First-principles data

Q: What does r2SCAN give for Y₂Ag₂Ga in Cmmm, No. 65 (using the Y₂Cu₂Ga cell parameters)?
A: The density of states within about 0.2 eV of the Fermi energy is 0.537 states/eV per atom.

Q: What does r2SCAN give for ScPdCoGa in F4̄3m, No. 216 (remark: not the ground state)?
A: The density of states within about 0.2 eV of the Fermi energy is 0.288 states/eV per atom, the Fermi velocity averaged over the Fermi surface is 6.096 10⁵ m/s, the spin polarisation of the electronic states near the Fermi level is 52.90 %, the largest atomic spin magnetic moment is 1.424 μB, the direction-averaged ω_p is 4.577 eV and the direction-averaged ρλ is 15.96 10⁻¹⁶ Ω m².

Task: estimate the TM result for ditungsten nitride in P6₃/mmc, No. 194.
Answer: density of states within about 0.2 eV of the Fermi energy 0.606 states/eV per atom

Task: estimate the MS-PBEl result for Mg₃Sc₃Au₂ in P6̄2m, No. 189.
Answer: density of states within about 0.2 eV of the Fermi energy 0.784 states/eV per atom

Q: What does LDA give for AlMoSiN in P6₃mc, No. 186?
A: The density of states within about 0.2 eV of the Fermi energy is 0.524 states/eV per atom.

Q: What does LDA give for Ta3Nb2CN4 in P3m1?
A: The density of states within about 0.2 eV of the Fermi energy is 0.293 states/eV per atom.

Task: estimate the optB88-vdW result for Ta₃Rh₅ in Cmmm, No. 65 (+1.6% (001) biaxial strain, out-of-plane dimension fixed).
Answer: density of states within about 0.2 eV of the Fermi energy 0.793 states/eV per atom

Task: estimate the PBEsol result for Pd₂Ag₃ in R3̄m, No. 166.
Answer: density of states within about 0.2 eV of the Fermi energy 0.439 states/eV per atom, shear modulus (VRH average) 48.65 GPa, Hill-averaged Young's modulus 131.8 GPa, C11 233.5 GPa, C12 115.4 GPa and C13 103.5 GPa

Q: What does HSE06 give for MgLaPtAu in R3m, No. 160?
A: The density of states within about 0.2 eV of the Fermi energy is 0.348 states/eV per atom and the Fermi velocity averaged over the Fermi surface is 7.223 10⁵ m/s.

Q: What does PBEsol give for FeB-type titanium monosilicide in Pnma, No. 62 (-0.8% (100) biaxial strain)?
A: The density of states within about 0.2 eV of the Fermi energy is 0.298 states/eV per atom, the E(ε) − E(0) is 1.779 meV atom⁻¹ and the average in-plane normal stress (+ tensile, − compressive) is -2.442 GPa.

Q: What does PBEsol give for TiRh₂Al₃ in P4/mmm, No. 123 (-0.75% (001) biaxial strain)?
A: The density of states within about 0.2 eV of the Fermi energy is 0.415 states/eV per atom, the E(ε) − E(0) is 0.943 meV atom⁻¹ and the average in-plane normal stress (+ tensile, − compressive) is -1.429 GPa.

Q: What does PBEsol give for CuSiP₂ in I4̄2d, No. 122?
A: The density of states within about 0.2 eV of the Fermi energy is 0.529 states/eV per atom.

Task: estimate the r2SCAN result for Nb₄Mo in I4/m, No. 87.
Answer: density of states within about 0.2 eV of the Fermi energy 1.123 states/eV per atom

Task: estimate the vdW-DF2 result for Zn₃CdO₄ in Pmmm, No. 47.
Answer: density of states within about 0.2 eV of the Fermi energy 0.082 states/eV per atom

Q: What does HSE06 give for HfPd₅ in Cmmm, No. 65?
A: The density of states within about 0.2 eV of the Fermi energy is 0.218 states/eV per atom.

Q: What does HSE06 give for Rh₅Cu in P4/mmm, No. 123?
A: The density of states within about 0.2 eV of the Fermi energy is 0.879 states/eV per atom.